Computed values

Within DFT-r2SCAN, rhombohedral BiS3Sb (R3m) is found to have an electronic dielectric constant of 12.18, a lowest Γ-point optical vibrational wavenumber of 41 cm⁻¹, a highest zone-centre vibrational frequency including the LO shift of 275 cm⁻¹ and a mean infrared-active phonon frequency of 63 cm⁻¹. Within DFT-HSE06, double perovskite F6InNaRb2 is found to have an electronic dielectric constant of 2.02, a lowest Γ-point optical vibrational wavenumber of 27 cm⁻¹ and a highest zone-centre vibrational frequency including the LO shift of 507 cm⁻¹. trigonal F2KNSr2 (P-3m1) was studied in DFT-r2SCAN, where its electronic dielectric constant equals 3.42. Ruddlesden-Popper O4Sr2Zr (I4/mmm) was studied in DFT-r2SCAN, where its electronic dielectric constant equals 3.88, its minimum optical vibrational frequency equals 25 cm⁻¹, its highest zone-centre vibrational frequency including the LO shift equals 740 cm⁻¹, its largest principal refractive index equals 1.99 and its largest principal Born effective charge of Zr equals 5.81 e. Within DFT-HSE06, K2S2O8 (P-1) is found to have an electronic dielectric constant of 2.10, a lowest Γ-point optical vibrational wavenumber of 60 cm⁻¹ and a highest zone-centre vibrational frequency including the LO shift of 1363 cm⁻¹. orthorhombic O7P2Th (P212121) was studied in DFT-r2SCAN, where its electronic dielectric constant equals 2.53, its lowest Γ-point optical vibrational wavenumber equals 29 cm⁻¹ and its highest zone-centre vibrational frequency including the LO shift equals 1233 cm⁻¹. Cs2HgF4 (I4/mmm) was studied in DFT-r2SCAN, where its electronic dielectric constant equals 2.55, its lowest Γ-point optical vibrational wavenumber equals 48 cm⁻¹ and its highest zone-centre vibrational frequency including the LO shift equals 380 cm⁻¹. Within DFT-HSE06, NaHg2TaF8 (P2/m) is found to have an electronic dielectric constant of 2.13, a lowest Γ-point optical vibrational wavenumber of 15 cm⁻¹ and a highest zone-centre vibrational frequency including the LO shift of 698 cm⁻¹. Within DFT-r2SCAN, orthorhombic AcAlO4Sr (Cmcm) is found to have an electronic dielectric constant of 3.89, a lowest Γ-point optical vibrational wavenumber of 94 cm⁻¹, a highest zone-centre vibrational frequency including the LO shift of 714 cm⁻¹ and a mean infrared-active phonon frequency of 215 cm⁻¹. Within DFT-PBEsol, monoclinic B3BeLaO7 (Pc) is found to have an electronic dielectric constant of 3.77, a lowest Γ-point optical vibrational wavenumber of 81 cm⁻¹, a highest zone-centre vibrational frequency including the LO shift of 1204 cm⁻¹ and a mean infrared-active phonon frequency of 139 cm⁻¹. Within DFT-r2SCAN, orthorhombic CaHfO3 (Pnma) is found to have an electronic dielectric constant of 4.09, a lowest Γ-point optical vibrational wavenumber of 86 cm⁻¹ and a highest zone-centre vibrational frequency including the LO shift of 794 cm⁻¹. Within DFT-r2SCAN, beta-BiO4Ta is found to have an electronic dielectric constant of 5.57, a lowest Γ-point optical vibrational wavenumber of 47 cm⁻¹ and a highest zone-centre vibrational frequency including the LO shift of 913 cm⁻¹. orthorhombic Lu2PbS4 (Pnma) was studied in DFT-r2SCAN, where its electronic dielectric constant equals 7.31, its lowest Γ-point optical vibrational wavenumber equals 17 cm⁻¹, its highest zone-centre vibrational frequency including the LO shift equals 345 cm⁻¹ and its mean infrared-active phonon frequency equals 25 cm⁻¹. Within DFT-r2SCAN, rhombohedral S2TlY (R-3m) is found to have an electronic dielectric constant of 6.49, a minimum optical vibrational frequency of 47 cm⁻¹ and a highest vibrational frequency of 309 cm⁻¹. orthorhombic Ca2O8Ti3 (Cmm2) was studied in DFT-r2SCAN, where its electronic dielectric constant equals 4.03, its lowest Γ-point optical vibrational wavenumber equals 57 cm⁻¹, its highest zone-centre vibrational frequency including the LO shift equals 934 cm⁻¹ and its mean infrared-active phonon frequency equals 95 cm⁻¹. tetragonal OPb (P4/nmm) was studied in DFT-r2SCAN, where its electronic dielectric constant equals 6.03. LiSrN (Pnma) was studied in DFT-r2SCAN, where its electronic dielectric constant equals 5.73, its lowest Γ-point optical vibrational wavenumber equals 68 cm⁻¹, its highest zone-centre vibrational frequency including the LO shift equals 590 cm⁻¹ and its mean infrared-active phonon frequency equals 261 cm⁻¹. Within DFT-r2SCAN, monoclinic BiK2ScTe4 (P2/m) is found to have an electronic dielectric constant of 8.38, a minimum optical vibrational frequency of 43 cm⁻¹, a highest zone-centre vibrational frequency including the LO shift of 218 cm⁻¹, a largest principal refractive index of 3.18 and a largest principal Born effective charge of Sc of 4.96 e. monoclinic BLiO2 (P21/c) was studied in DFT-r2SCAN, where its electronic dielectric constant equals 2.50, its lowest Γ-point optical vibrational wavenumber equals 102 cm⁻¹ and its highest zone-centre vibrational frequency including the LO shift equals 1603 cm⁻¹. monoclinic HoN3O9 (P21/c) was studied in DFT-r2SCAN, where its electronic dielectric constant equals 2.59. Within DFT-r2SCAN, trigonal F6SnTl2 (P-3m1) is found to have an electronic dielectric constant of 2.89, a lowest Γ-point optical vibrational wavenumber of 36 cm⁻¹ and a highest zone-centre vibrational frequency including the LO shift of 575 cm⁻¹. orthorhombic Bi2O2S (Pnnm) was studied in DFT-r2SCAN, where its electronic dielectric constant equals 9.23, its lowest Γ-point optical vibrational wavenumber equals 17 cm⁻¹, its highest zone-centre vibrational frequency including the LO shift equals 546 cm⁻¹ and its mean infrared-active phonon frequency equals 45 cm⁻¹. Within DFT-r2SCAN, FrLaO2 (I-42d) is found to have an electronic dielectric constant of 3.41, a minimum optical vibrational frequency of 48 cm⁻¹ and a highest vibrational frequency of 604 cm⁻¹. Cs2KSc3Hf2S10 (Cm) was studied in DFT-r2SCAN, where its electronic dielectric constant equals 5.11. Within DFT-r2SCAN, tetragonal Cl5Nb (I4/m) is found to have an electronic dielectric constant of 4.34. Within DFT-r2SCAN, monoclinic O6SY2 (C2/c) is found to have an electronic dielectric constant of 3.51, a lowest Γ-point optical vibrational wavenumber of 94 cm⁻¹ and a highest zone-centre vibrational frequency including the LO shift of 1240 cm⁻¹. Within DFT-PBEsol, Sr(SCN)2 (Pnnm) is found to have an electronic dielectric constant of 3.39, a lowest Γ-point optical vibrational wavenumber of -18 cm⁻¹ and a highest zone-centre vibrational frequency including the LO shift of 2105 cm⁻¹. MoO3 (Pm) was studied in DFT-r2SCAN, where its electronic dielectric constant equals 5.06. When MoO3 (Pnma) is measured, the electronic permittivity is 5 (300 K, average over directions). cubic BaO3Sb (Fm-3m) was studied in DFT-r2SCAN, where its electronic dielectric constant equals 6.03, its lowest Γ-point optical vibrational wavenumber equals -66 cm⁻¹ and its highest zone-centre vibrational frequency including the LO shift equals 611 cm⁻¹. anti-Ruddlesden-Popper OP2Sr4 (I4/mmm) was studied in DFT-r2SCAN, where its electronic dielectric constant equals 6.32, its lowest Γ-point optical vibrational wavenumber equals 58 cm⁻¹, its highest zone-centre vibrational frequency including the LO shift equals 419 cm⁻¹ and its mean infrared-active phonon frequency equals 76 cm⁻¹. Within DFT-r2SCAN, hexagonal AlCsF4 (P-62m) is found to have an electronic dielectric constant of 2.08, a lowest Γ-point optical vibrational wavenumber of 51 cm⁻¹ and a highest zone-centre vibrational frequency including the LO shift of 730 cm⁻¹. monoclinic CuLiS4Sb2 (P21/m) was studied in DFT-r2SCAN, where its electronic dielectric constant equals 9.60.